Computed values

K2SrCd2O4 (C2/m), (010) surface, 7.4 Å film | hybrid DFT (HSE06) | conduction band minimum below the vacuum level: 1.9 eV